Formula & Symmetry & System & Method & Calculated band gap E_g [eV] \\
\hline
tetragonal Au2Sn2Y & P4/nmm & using the YCu2Sn2 cell parameters & HSE06 hybrid DFT & 0.00 \\
monoclinic Pt2Se6Zr & C2/m & - & GW (G0W0 from HSE06) & 1.33 \\